W at the symmetric Σ9 (221)[1-10] tilt GB in Mo (bcc), substituting for Mo, 1.12 solute atoms per nm²
functional: PBEsol + Landauer transport
remark: the same calculation in r2SCAN missed its lab check on pure metals' clean boundaries; the solute hardly binds there; the solute's site lies off the boundary plane; may not be converged
ΔγGB (specific resistance change from the clean GB): 0.003 fΩ m²
areal resistance: 0.849 fΩ m²
mean electron reflectance: 51.3 %
Landauer G/A: 0.6038 ×10¹⁵ S/m²

θ-CuAl₂ symmetric tilt grain boundary (112)[1-10] with substitutional Ag on Al sites, 1.21 solute atoms per nm²
functional: LAK + Landauer transport
remark: the same calculation in r2SCAN missed its lab check on pure metals' clean boundaries; may include another fault beside the boundary; a lower structure may exist; may not be converged
ΔγGB (specific resistance change from the clean GB): 0.024 fΩ m²
areal resistance: 0.637 fΩ m²
mean electron reflectance: 38.3 %
Landauer G/A: 0.6011 ×10¹⁵ S/m²